- SrMgZn4P4 [C2/m]: r2SCAN meta-GGA high-frequency dielectric constant ε∞ 10.35, lowest Γ-point optical vibrational wavenumber 61 cm^-1, max. Gamma-point phonon frequency (incl. LO/TO splitting) 355 cm^-1, average polar-mode frequency ⟨ω⟩ 84 cm^-1
- tetragonal ordered TlBr0.75Cl0.25 [No. 123]: r2SCAN meta-GGA high-frequency dielectric constant ε∞ 5.55
- Na2O2 [Pa-3]: r2SCAN meta-GGA high-frequency dielectric constant ε∞ 2.28
- PbIF [P4/nmm]: r2SCAN meta-GGA high-frequency dielectric constant ε∞ 5.48